AgMg2AlTe4 [I-42m] (at 300 K) was studied in r²SCAN+rVV10, where its lattice thermal conductivity within one 100 nm grain (a) equals 1.5 W/(m K), its lattice thermal conductivity within one 100 nm grain (b) equals 1.5 W/(m K) and its lattice thermal conductivity within one 100 nm grain (c) equals 1.4 W/(m K). Within DFT (r2SCAN), BaRuIrO6 (barium ruthenium iridium oxide) [P312, #149] (at 600 kelvin) is found to have a lattice thermal conductivity within one 100 nm grain (a) of 2.9 W/(m K), a lattice thermal conductivity within one 100 nm grain (b) of 2.9 W/(m K) and a lattice thermal conductivity within one 100 nm grain (c) of 1.1 W/(m K). Within r²SCAN+rVV10, CaMn2Sb2 (calcium manganese antimonide) [P-3m1, #164] (at 300 kelvin) is found to have a lattice thermal conductivity within one 100 nm grain (a) of 3.9 W/(m K), a lattice thermal conductivity within one 100 nm grain (b) of 3.9 W/(m K) and a lattice thermal conductivity within one 100 nm grain (c) of 3.5 W/(m K). Er3GaS6 (erbium gallium sulfide) [Cmc2_1, #36] (at 300 kelvin) was studied in DFT (r2SCAN), where its lattice thermal conductivity within one 100 nm grain (a) equals 2.0 W/(m K), its lattice thermal conductivity within one 100 nm grain (b) equals 1.6 W/(m K) and its lattice thermal conductivity within one 100 nm grain (c) equals 2.1 W/(m K). Ba4Sb2O [I4mm] (at 300 K) was studied in r²SCAN+rVV10, where its lattice thermal conductivity within one 100 nm grain (a) equals 1.1 W/(m K), its lattice thermal conductivity within one 100 nm grain (b) equals 1.1 W/(m K) and its lattice thermal conductivity within one 100 nm grain (c) equals 0.63 W/(m K). Within DFT (r2SCAN), Pt2AlCrO8 (platinum aluminum chromium oxide) [Immm, #71] (at 600 kelvin) (remark: metallic, and in good metals electrons carry most of the heat; the lattice part leaves out scattering by electrons, so may be too high) is found to have a lattice thermal conductivity within one 100 nm grain (a) of 20 W/(m K), a lattice thermal conductivity within one 100 nm grain (b) of 10 W/(m K) and a lattice thermal conductivity within one 100 nm grain (c) of 7.5 W/(m K). ZnB2O4 [C2/c, #15] (at 600 kelvin) was studied in DFT (r2SCAN), where its lattice thermal conductivity within one 100 nm grain (a) equals 3.1 W/(m K), its lattice thermal conductivity within one 100 nm grain (b) equals 4.7 W/(m K) and its lattice thermal conductivity within one 100 nm grain (c) equals 7.4 W/(m K). Within r²SCAN+U, AgCoF5 (silver cobalt fluoride) [C2/c, #15] (at 300 kelvin) is found to have a lattice thermal conductivity within one 100 nm grain (a) of 2.2 W/(m K), a lattice thermal conductivity within one 100 nm grain (b) of 2.1 W/(m K) and a lattice thermal conductivity within one 100 nm grain (c) of 2.1 W/(m K). ordered Ba0.5Sr0.5ZnF4 [I-4, #82] (at 300 kelvin) was studied in DFT (r2SCAN), where its lattice thermal conductivity within one 100 nm grain (a) equals 1.2 W/(m K), its lattice thermal conductivity within one 100 nm grain (b) equals 1.2 W/(m K) and its lattice thermal conductivity within one 100 nm grain (c) equals 1.0 W/(m K). Within DFT (r2SCAN), Ac2BiIrO8 (actinium bismuth iridium oxide) [P-1, #2] (at 300 kelvin) is found to have a lattice thermal conductivity within one 100 nm grain (a) of 2.4 W/(m K), a lattice thermal conductivity within one 100 nm grain (b) of 3.8 W/(m K) and a lattice thermal conductivity within one 100 nm grain (c) of 5.5 W/(m K). Al4Cr2O9 (aluminum chromium oxide) [P-3c1, #165] (at 600 kelvin) was studied in r²SCAN+U, where its lattice thermal conductivity within one 100 nm grain (a) equals 8.7 W/(m K), its lattice thermal conductivity within one 100 nm grain (b) equals 8.7 W/(m K) and its lattice thermal conductivity within one 100 nm grain (c) equals 7.9 W/(m K). Within r²SCAN+rVV10, CuHg2AlSe4 (copper mercury aluminum selenide) [I-4, #82] (at 300 kelvin) is found to have a lattice thermal conductivity within one 100 nm grain (a) of 0.52 W/(m K), a lattice thermal conductivity within one 100 nm grain (b) of 0.52 W/(m K) and a lattice thermal conductivity within one 100 nm grain (c) of 0.45 W/(m K). Y6NiSi2S14 [P3] (at 300 K) was studied in DFT (r2SCAN), where its lattice thermal conductivity within one 100 nm grain (a) equals 1.2 W/(m K), its lattice thermal conductivity within one 100 nm grain (b) equals 1.2 W/(m K) and its lattice thermal conductivity within one 100 nm grain (c) equals 1.4 W/(m K). KNaNdTaO5 [P4/nmm] (at 300 K) was studied in DFT (r2SCAN), where its lattice thermal conductivity within one 100 nm grain (a) equals 2.4 W/(m K), its lattice thermal conductivity within one 100 nm grain (b) equals 2.4 W/(m K) and its lattice thermal conductivity within one 100 nm grain (c) equals 1.5 W/(m K). Mg2Te3O8 [C2/c, #15] (at 300 kelvin) was studied in DFT (r2SCAN), where its lattice thermal conductivity within one 100 nm grain (a) equals 2.6 W/(m K), its lattice thermal conductivity within one 100 nm grain (b) equals 2.0 W/(m K) and its lattice thermal conductivity within one 100 nm grain (c) equals 2.7 W/(m K). Within DFT (r2SCAN), Ca3InP3 [Pnma] (at 300 K) is found to have a lattice thermal conductivity within one 100 nm grain (a) of 1.2 W/(m K), a lattice thermal conductivity within one 100 nm grain (b) of 2.5 W/(m K) and a lattice thermal conductivity within one 100 nm grain (c) of 1.3 W/(m K). orthorhombic YMnO3 [Pnma, #62] (at 300 kelvin) was studied in r²SCAN+U, where its lattice thermal conductivity within one 100 nm grain (a) equals 3.6 W/(m K), its lattice thermal conductivity within one 100 nm grain (b) equals 5.2 W/(m K) and its lattice thermal conductivity within one 100 nm grain (c) equals 4.1 W/(m K). Ba2GeSe4 [P2_1/m, #11] (at 300 kelvin) was studied in r²SCAN+rVV10, where its lattice thermal conductivity within one 100 nm grain (a) equals 0.50 W/(m K), its lattice thermal conductivity within one 100 nm grain (b) equals 0.61 W/(m K) and its lattice thermal conductivity within one 100 nm grain (c) equals 0.58 W/(m K). Na2Cu2ZrS4 (sodium copper zirconium sulfide) [C2/m, #12] (at 300 kelvin) was studied in DFT (r2SCAN), where its lattice thermal conductivity within one 100 nm grain (a) equals 1.4 W/(m K), its lattice thermal conductivity within one 100 nm grain (b) equals 2.4 W/(m K) and its lattice thermal conductivity within one 100 nm grain (c) equals 0.85 W/(m K). Within DFT (r2SCAN), CeScS3 [Pnma] (at 600 K) is found to have a lattice thermal conductivity within one 100 nm grain (a) of 1.1 W/(m K), a lattice thermal conductivity within one 100 nm grain (b) of 1.1 W/(m K) and a lattice thermal conductivity within one 100 nm grain (c) of 0.93 W/(m K). Sm2ThS5 (samarium thorium sulfide) [Pnma, #62] (at 300 kelvin) was studied in DFT (r2SCAN), where its lattice thermal conductivity within one 100 nm grain (a) equals 1.2 W/(m K), its lattice thermal conductivity within one 100 nm grain (b) equals 1.5 W/(m K) and its lattice thermal conductivity within one 100 nm grain (c) equals 1.4 W/(m K). AgHgAsS3 [Cc] (at 300 K) was studied in DFT (r2SCAN), where its lattice thermal conductivity within one 100 nm grain (a) equals 0.35 W/(m K), its lattice thermal conductivity within one 100 nm grain (b) equals 0.34 W/(m K) and its lattice thermal conductivity within one 100 nm grain (c) equals 0.32 W/(m K). MgGaF5 (magnesium gallium fluoride) [C222_1, #20] (at 600 kelvin) was studied in DFT (r2SCAN), where its lattice thermal conductivity within one 100 nm grain (a) equals 2.5 W/(m K), its lattice thermal conductivity within one 100 nm grain (b) equals 2.3 W/(m K) and its lattice thermal conductivity within one 100 nm grain (c) equals 3.0 W/(m K). Within r²SCAN+U, TmCrTeO6 [P-31c, #163] (at 300 kelvin) is found to have a lattice thermal conductivity within one 100 nm grain (a) of 8.0 W/(m K), a lattice thermal conductivity within one 100 nm grain (b) of 8.0 W/(m K) and a lattice thermal conductivity within one 100 nm grain (c) of 6.7 W/(m K). Within r²SCAN+U, Y3MoO6 [R-3] (at 600 K) is found to have a lattice thermal conductivity within one 100 nm grain (a) of 5.0 W/(m K), a lattice thermal conductivity within one 100 nm grain (b) of 5.0 W/(m K) and a lattice thermal conductivity within one 100 nm grain (c) of 4.1 W/(m K). Sm3SbO3 [C2/m, #12] (at 300 kelvin) was studied in DFT (r2SCAN), where its lattice thermal conductivity within one 100 nm grain (a) equals 1.6 W/(m K), its lattice thermal conductivity within one 100 nm grain (b) equals 2.9 W/(m K) and its lattice thermal conductivity within one 100 nm grain (c) equals 1.4 W/(m K). CaAg2F8 (calcium silver fluoride) [I422, #97] (at 300 kelvin) was studied in DFT (r2SCAN), where its lattice thermal conductivity within one 100 nm grain (a) equals 1.2 W/(m K), its lattice thermal conductivity within one 100 nm grain (b) equals 1.2 W/(m K) and its lattice thermal conductivity within one 100 nm grain (c) equals 1.4 W/(m K). Within DFT (r2SCAN), YSc3O6 (yttrium scandium oxide) [P2_1/m, #11] (at 600 kelvin) is found to have a lattice thermal conductivity within one 100 nm grain (a) of 2.5 W/(m K), a lattice thermal conductivity within one 100 nm grain (b) of 4.4 W/(m K) and a lattice thermal conductivity within one 100 nm grain (c) of 2.9 W/(m K). Within DFT (r2SCAN), CaBO2(OH) [P2_1/c, #14] (at 300 kelvin) is found to have a lattice thermal conductivity within one 100 nm grain (a) of 4.5 W/(m K), a lattice thermal conductivity within one 100 nm grain (b) of 3.8 W/(m K) and a lattice thermal conductivity within one 100 nm grain (c) of 3.7 W/(m K). Within DFT (r2SCAN), wurtz-stannite Ag2CdGeS4 (at 300 kelvin) is found to have a lattice thermal conductivity within one 100 nm grain (a) of 0.65 W/(m K), a lattice thermal conductivity within one 100 nm grain (b) of 0.44 W/(m K) and a lattice thermal conductivity within one 100 nm grain (c) of 0.56 W/(m K). Within DFT (r2SCAN), Sc2VO4(AsO4) [I-4m2, #119] (at 300 kelvin) is found to have a lattice thermal conductivity within one 100 nm grain (a) of 3.8 W/(m K), a lattice thermal conductivity within one 100 nm grain (b) of 3.8 W/(m K) and a lattice thermal conductivity within one 100 nm grain (c) of 3.6 W/(m K). Within DFT (r2SCAN), Na4GeO4 [P-1, #2] (at 300 kelvin) is found to have a lattice thermal conductivity within one 100 nm grain (a) of 2.7 W/(m K), a lattice thermal conductivity within one 100 nm grain (b) of 2.8 W/(m K) and a lattice thermal conductivity within one 100 nm grain (c) of 2.8 W/(m K).